DFT results

formula & case & functional & height of its centre of mass above the sheet's mid-plane [Å] & in-plane c.m. offset from the middle of the defect [Å] & net charge of the molecule from Bader analysis [e] & closest C(molecule)···H(sheet) contact [Å] & shortest distance from the molecule's H to the sheet's H [Å] & longest C-H bond length in the molecule [Å] \\
\hline
one CH4 molecule on free-standing monolayer h-BN with a ten-atom hole (two fused rings) whose 8 rim atoms each carry one H & the relaxed defect's two sides differ, and one is called the upper, in its physisorption well on the way out below & r2SCAN+rVV10 & -2.03 & 0.17 & 0.00 & 2.78 & 2.40 & 1.091 \\